Simulation summary

Ca2AuZn6 [P-3m1, #164] by r2SCAN+rVV10+SOC => volume 18 Å³ per atom
In3Sc2Au2Zn [P-4m2] by DFT (PBEsol) (remark: without LO-TO splitting) => highest zone-center phonon 223 cm⁻¹
CuSiPS [R3m], on the lattice of CuSiAsS by B3PW91 => calculated band gap 1.4 eV
Ti2CuAl3 [R-3m, #166] by DFT (r2SCAN) => density of states within about 0.4 eV of the Fermi level 0.508 states/eV per atom, spin polarisation near the Fermi level -32.69 %, highest zone-centre vibration of the computed cell 531.9 cm⁻¹, largest spin moment on one atom 0.812 μB
antiperovskite Sr3SnO by DFT (PBEsol) => bulk modulus 49 GPa
As2Sb2SeSTe4 [P2/m, #10] by r2SCAN+D3(BJ) => volume 28 Å³ per atom
Ti4Ta4CrMo [P-1], -1.2% biaxial strain in the (001) plane by PET-MAD-S 1.6 (machine-learned potential) => volume 17 Å³ per atom
NbPtCu [P-6m2] by DFT (PBEsol) => phonon-limited resistivity at 300 K 22 μΩ cm